First-principles data

HSE06 hybrid DFT predicts that the neutral Zr(Ge) defect in Zr5Ge2Sb in Fmmm, #69 (calculated in a cell of 32 atoms) has a N(E) within ~0.4 eV of EF of 0.609 states/eV per atom.
r2SCAN+SOC predicts that the Au(Mg) defect in Mg2Pt9Ag in P4/mmm, #123 (on 1 of 8 sublattice sites) has a N(E) within ~0.4 eV of EF of 0.755 states/eV per atom.
HSE03 gives the Al(Si) defect in Fe3C-type Pt3Si (on 1 of 8 sublattice sites) a N(E) within ~0.4 eV of EF of 0.237 states/eV per atom.
DFT (PBEsol) gives Tl5Te3 in I4/mcm, #140 a N(E) within ~0.4 eV of EF of 0.388 states/eV per atom.